* Si(100)-(2×1), with one NH2 and one H on each dimer, and every NH2 on the same side of the row, tetrakis(dimethylamido)hafnium adsorbed on a full inhibitor layer of butanethiol (bound by BuSH + NH2* → C4H9S* + NH3; 3.4 per nm²), less one molecule per cell,, 1.18 nm² cell: transition-state theory on r²SCAN+rVV10 (remark: not checked against measurements; with estimated vibrations) Arrhenius E$_{a}$ for molecular desorption at 250 °C 0.74 eV, log10 of the desorption prefactor of the molecularly adsorbed species in s⁻¹ at 250 °C 19.1, log10 of the first-order rate constant for molecular desorption in s⁻¹ at 150 °C 10.3, log10 of the first-order rate constant for molecular desorption in s⁻¹ at 250 °C 12.0, log10 of the first-order rate constant for molecular desorption in s⁻¹ at 350 °C 13.1
* OH-terminated amorphous SiO$_{2}$ (4.1 OH nm⁻²), reaction Ru(tmm)(CO)3 → Ru(tmm)(CO)2* + CO (Ru(tmm)(CO)3 = tricarbonyl(trimethylenemethane)ruthenium) at a full inhibitor layer of (dimethylamino)dimethyl(octyl)silane (bound by SiMe2(nOct)(NMe2) + H* → SiC10H23* + C2H7N; 2.8 per nm²), less one molecule per cell,, 1.45 nm² cell: r²SCAN+rVV10 (remark: not checked against measurements; one patch of a glass that a learned potential made; the reference layer relaxed to a lower form; the slab has a lower form) energy of the adsorbed products relative to the separated reactants 0.89 eV
* Cu$_{2}$O(100) with bridging OH at an areal density of 5.6/nm², standing in for copper's native oxide, reaction Ru(EtCp)2 → C14H17Ru* + H* (by C-H scission, and then H2O leaves to the gas; Ru(EtCp)2 = bis(ethylcyclopentadienyl)ruthenium) at a full inhibitor layer of 3-hexyne (bound by hexyne + H* → C6H11*; 2.8 per nm²), less one molecule per cell,, 1.43 nm² cell: HSE06-D3(BJ)//r²SCAN+rVV10 (remark: not checked against measurements) TS energy relative to separated reactants 0.37 eV, activation energy E$_{a}$ referenced to the adsorbed state 1.57 eV, TS energy on the inhibited surface relative to that on the uninhibited surface, each at its best site -0.08 eV, energy of the adsorbed products relative to the separated reactants 0.28 eV, ΔE$_{rxn}$ (separated reactants → separated products) 0.18 eV
* clean W(110), reaction Mo(NMe2)4 → Mo(NMe2)3* + NMe2* (Mo(NMe2)4 = tetrakis(dimethylamido)molybdenum) at a full inhibitor layer of aniline (bound by aniline → C6H6N* + ½ H2; 2.7 per nm²), less one molecule per cell,, 1.48 nm² cell: rev-vdW-DF2//r²SCAN+rVV10 (remark: not checked against measurements; a higher saddle may lie on the way) TS energy relative to separated reactants 0.67 eV, TS energy on the inhibited surface relative to that on the uninhibited surface, each at its best site 4.90 eV
* (-111) facet of monoclinic HfO$_{2}$ bearing 2.3 terminal and 6.9 bridging chlorine atoms per square nanometer, reaction Cl* + aniline → NHPh* + HCl, 1.31 nm² cell: rev-vdW-DF2//r²SCAN+rVV10 (remark: not checked against measurements; includes the strain of a crowded layer) energy of the adsorbed products relative to the separated reactants 0.61 eV, ΔE$_{rxn}$ (separated reactants → separated products) 0.81 eV, energy of desorption of the volatile product 0.20 eV
* (0001)-oriented wurtzite ZnO with a hydroxyl-terminated surface carrying 5.6 bridged OH groups/nm², reaction O-H* + Hf(NMe2)4 → O-Hf(NMe2)3* + HNMe2 (Hf(NMe2)4 = tetrakis(dimethylamido)hafnium) at a full inhibitor layer of (dimethylamino)trimethylsilane (bound by SiMe3(NMe2) + H* → SiC3H9* + C2H7N; 2.8 per nm²), less one molecule per cell,, 1.44 nm² cell, gas at 10 Pa: transition-state theory on optB88-vdW//r²SCAN+rVV10 (remark: not checked against measurements; other bonds change too; the polar slab has an unscreened field; with estimated vibrations) Arrhenius parameter E$_{a}$ for the rate constant from the adsorbed state at 250 °C 0.62 eV, lg(k/s⁻¹) for the reaction starting from the adsorbed state, 250 °C 7.1, log10(k_−1/s⁻¹) for the reverse step at 250 °C 9.1, log10 of the reactive sticking coefficient at 250 °C -0.7
* bare TiN(100), (cyclopentadienyl)tris(dimethylamido)zirconium adsorbed on a full inhibitor layer of butanethiol (bound by BuSH → C4H9S* + ½ H2; 5.6 per nm²), less one molecule per cell,, 1.78 nm² cell: optB88-vdW//r²SCAN+rVV10 (remark: not checked against measurements; its electronic state is in doubt; the reference layer relaxed to a lower form) E$_{ads}$ of the molecule (negative = bound) -0.84 eV
* hydroxylated rutile SnO2(110), with 4.7 terminal OH and 4.7 bridging OH per nm², reaction O-H* + MoO2Cl2 → O-MoO2Cl* + HCl, 1.29 nm² cell: r²SCAN+rVV10 (remark: sensitive to the slab's thickness) d(Mo–O) of the new bond in the product 1.81 Å
* disordered RuO2 layer on Ru(0001), with 3.8 OH per nm² (a model of ruthenium's native oxide), carrying the product of MoCl5 → MoCl4* + Cl*, reaction MoCl4* + H2 → MoHCl3* + HCl, 1.57 nm² cell, gas at 10 Pa: transition-state theory on rev-vdW-DF2//r²SCAN+rVV10 (remark: not checked against measurements; its electronic state is in doubt; one patch of a glass that a learned potential made; the precursor's own reaction is doubtful) Arrhenius activation energy for product desorption into the gas phase at 250 °C 0.75 eV, log10[k$_{des}$(product) (s⁻¹)] at 250 °C 9.0
* amorphous Si$_{3}$N$_{4}$ film surface with NH$_{2}$ and NH site densities of 4.3 and 4.3 nm⁻², respectively, bis(ethylcyclopentadienyl)ruthenium adsorbed on a full inhibitor layer of octylphosphonic acid (bound by OctPO3H2 + NH2* → PC8H18O3* + NH3; 4.3 per nm²), less one molecule per cell,, 1.16 nm² cell: ωB97M-V//r²SCAN+rVV10 (remark: not checked against measurements; one patch of a glass that a learned potential made; the reference layer relaxed to a lower form; the slab has a lower form) E$_{ads}$ of the molecule (negative = bound) -0.73 eV
* Si$_{0.5}$Ge$_{0.5}$(100)-(2×1):H (1 H per dimer atom), reaction Ge-H* + GeCl4 → Ge-Cl* + GeHCl3, 1.22 nm² cell, gas at 10 Pa: transition-state theory on r²SCAN+rVV10 (remark: this method missed its lab check on sticking probabilities; a lower path may exist; one random arrangement of the alloy) Arrhenius parameter E$_{a}$ for the rate constant from the adsorbed state at 250 °C 1.16 eV, log10 of the forward prefactor in s⁻¹ at 250 °C, with the adsorbed state as the initial state 12.4, lg(k/s⁻¹) for the reaction starting from the adsorbed state, 250 °C 1.3, log10(k_−1/s⁻¹) for the reverse step at 250 °C -1.0, log10 of the reactive sticking coefficient at 250 °C -12.2
* Ru(0001), with a quarter layer of O in hcp hollows (2×2), reaction Ru(tmm)(CO)3 → C7H5O3Ru* + H* (by C-H scission, on the surface's metal atoms; Ru(tmm)(CO)3 = tricarbonyl(trimethylenemethane)ruthenium) at a full inhibitor layer of (dimethylamino)trimethylsilane (bound by SiMe3(NMe2) → SiC3H9* + C2H6N*; 1.1 per nm²), 1.76 nm² cell, gas at 10 Pa: transition-state theory on rev-vdW-DF2//r²SCAN+rVV10 (remark: not checked against measurements; no path to this product was searched; the inhibitors move aside, over an unknown barrier; with estimated vibrations) log10(k_−1/s⁻¹) for the reverse step at 250 °C 7.7
* clean Cu(111), reaction HfCp(NMe2)3 → Hf(C5H5)(NMe2)2* + NMe2* (HfCp(NMe2)3 = (cyclopentadienyl)tris(dimethylamido)hafnium) at a full inhibitor layer of octylphosphonic acid (bound by OctPO3H2 → PC8H18O3* + ½ H2; 5.4 per nm²), 1.48 nm² cell, gas at 10 Pa: transition-state theory on optB88-vdW//r²SCAN+rVV10 (remark: not checked against measurements; a structure isn't fully relaxed; a surface atom is drawn up, over an unknown barrier; from a constrained structure, not a true saddle; its electronic state is in doubt; with estimated vibrations) Arrhenius parameter E$_{a}$ for the rate constant from the adsorbed state at 250 °C 3.92 eV, lg(k/s⁻¹) for the reaction starting from the adsorbed state, 250 °C -27.9, log10 of the reactive sticking coefficient at 250 °C -40.6
* clean Co(0001), reaction Mo(NtBu)2(NMe2)2 → Mo(NtBu)2(NMe2)* + NMe2* (Mo(NtBu)2(NMe2)2 = bis(tert-butylimido)bis(dimethylamido)molybdenum), 1.47 nm² cell: r²SCAN+rVV10 (remark: not checked against measurements) energy of the adsorbed products relative to the separated reactants -3.67 eV
* amorphous Si2N2O with 1.7 NH2, 3.4 OH and 3.4 NH per nm², reaction N-H* + MoCl5 → N-MoCl4* + HCl, 1.18 nm² cell, gas at 10 Pa: transition-state theory on rev-vdW-DF2//r²SCAN+rVV10 (remark: not checked against measurements; its edge-sharing tetrahedra may be unusually reactive; one patch of a glass that a learned potential made; the adsorbed by-product has given its proton to another atom; the slab has a lower form; with estimated vibrations) Arrhenius activation energy for product desorption into the gas phase at 250 °C 0.72 eV, log10[k$_{des}$(product) (s⁻¹)] at 250 °C 6.0
* OH-terminated amorphous Ta$_{2}$O$_{5}$ (4.7 OH nm⁻²), reaction O-H* + SiMe3(NMe2) → O-SiMe3* + HNMe2 (SiMe3(NMe2) = (dimethylamino)trimethylsilane), 1.27 nm² cell, gas at 10 Pa: transition-state theory on r²SCAN+rVV10 (remark: not checked against measurements; one patch of a glass that a learned potential made; the slab has a lower form) Arrhenius activation energy for product desorption into the gas phase at 250 °C 0.38 eV, log10 of the prefactor of desorption of the gaseous product in s⁻¹ at 250 °C 16.0